Simulation summary

Task: estimate the GGA-PBEsol result for YB$_6$ (space group Pm$\bar{3}$m, No. 221).
Answer: lowest zone-center optical phonon frequency (negative if imaginary) 106.4 cm⁻¹